Computed values

Formula  Case  Functional  Lowest Hirshfeld spin population on one carbonyl ligand  Highest Hirshfeld spin population on one carbonyl ligand
gaseous RhMe(CO)3⁺  doublet, cation of: tricarbonyl(methyl)rhodium  ωB97X-D3(BJ)  0.00  0.02
gaseous RuF2(CO)4⁺  doublet, cation of: tetracarbonyldifluororuthenium  ωB97X-D3(BJ)  -0.01  0.03
gaseous Mo(cod)(CO)3⁺  doublet, cation of: tricarbonyl(1,5-cyclooctadiene)molybdenum  ωB97X-D3(BJ)  0.01  0.10
gaseous Co(SiH3)(CO)4⁺  doublet, cation of: tetracarbonyl(silyl)cobalt  ωB97X-D3(BJ)  0.01  0.02